Calculated properties

Calculations on a free-standing (100) film of 6 cation layers cut from polar orthorhombic (Pca21) ZrO2 (polar axis c, 1×2 cell, bare, doped with 1 Ba for Zr and 1 O vacancy per 51 Å² cell, dopants in the outermost cation layer) with r2SCAN+rVV10 (remark: not checked against measurements; the doped film is only metastable) yield a mean effective coordination number of Ba of 4.3, a mean bond length of Ba of 2.620 Å, a mean Bader charge of Ba of 1.61 e, a shortest distance from Ba to O vacancy of 1.98 Å and a mean change in the bond vectors far from the dopants of 0.02 Å.